compound & symmetry & theory & result \\
\hline
Bi₃InTe₆ & Cmc2₁, #36 & r2SCAN+rVV10 & indium electric field gradient (Vzz) -7.00 ×10²¹ V/m²; η of the EFG at In 0.13; magnitude of e²qQ/h at the In site 131 MHz; highest nuclear quadrupole resonance frequency of indium 21.7 MHz \\
BBaGe₂Ru₂ & P4/mmm, #123 & r²SCAN & volume-normalised absorption cross-section of a small spherical particle in water over 400–700 nm 17 μm²/μm³; volume-normalised absorption cross-section of a small spherical particle in water over 700–1350 nm 5.8 μm²/μm³ \\
TaNb12Al3 & Pmmm & r²SCAN & DOS at EF with SOC 1.07 per eV per atom; cohesive energy with SOC 6.10 eV atom⁻¹ \\
Ca₂Te₆Y₃ & C2/m, #12 & r2SCAN+rVV10 & free-carrier plasma frequency 2.62 eV; r.m.s. Fermi speed 5.63 ×10⁵ m/s; ρ0 × λ 41.0 ×10⁻¹⁶ Ω m²; lowest free-carrier plasma energy 2.33 eV; ħω_p (max) 2.76 eV; product of resistivity and electron mean free path along the most favourable axis 37.7 ×10⁻¹⁶ Ω m² \\
Br₈Fe₂Ni & C2/m, #12 & r2SCAN+U+rVV10 & effective mass of holes in the b direction 4.3 mₑ; hole eff. mass (31° from c) 5.7 mₑ; hole eff. mass (7° from [101]) 8.6 mₑ \\
C8H2Cl2N2O2 & Pnma & r2SCAN+rVV10 shifted to the HSE06 gap & direct absorption onset at α = 1 μm⁻¹ 2.94 eV; theoretical absorption onset energy minus bandgap 0.10 eV; direct absorption onset at α = 10 μm⁻¹ 3.10 eV; direct contribution to the absorption coefficient at 589 nm 0.00 per μm; ideal solar cell efficiency for a 0.5 μm thick absorber with direct absorption only 5.4 % \\
AgCs₂NbSe₄ & Fddd, #70 & r2SCAN+rVV10 & Pugh ratio (K/G) 2.68; longitudinal sound velocity vL 2.38 km/s; shear wave velocity 1.19 km/s; average sound velocity 1.33 km/s; θD 122 K; minimum lattice thermal conductivity 0.25 W m⁻¹ K⁻¹ \\
CuC₁₀N₃H₉Cl₂ & C2, #5 & r2SCAN+rVV10 & occupation n_3d per Cu atom 9.3; centroid of the occupied Cu 3d PDOS (E_VBM = 0) -2.37 eV; occupation n_2p per C atom 2.8; centroid of the occupied C 2p PDOS (E_VBM = 0) -5.34 eV; occupation n_2p per N atom 3.7; centroid of the occupied N 2p PDOS (E_VBM = 0) -5.70 eV \\